Simulation summary

Within PBE, frohbergite (iron ditelluride) is found to have a formation enthalpy of -0.19 eV atom⁻¹. As measured, it has a formation enthalpy of -17.3 kcal/mol (ε, 298 K). Within PBE, a (11-20) slab of trigonal SnGe2 (tin germanide) in No. 156 (8.5 Å thick hydrogen-passivated film) (remark: doubtful: it includes the strain energy of another functional's geometry) is found to have a surface energy referenced to the bulk and molecular H2 of 0.378 J/m².